| Compound | Method | Distance to the nearest H atom (at the easiest hop's saddle) [Å] | Height above the clean surface's outermost atom (at the easiest hop's saddle) [Å] | Bader charge (at the easiest hop's saddle) [e] | Magnitude of its Hirshfeld spin moment (at the easiest hop's saddle) [μB] |
|---|---|---|---|---|---|
| isolated V adatom on H-covered Ru(0001) (1 ML H, fcc sites) | r2SCAN+rVV10 | 1.82 | 0.90 | 1.03 | 2.37 |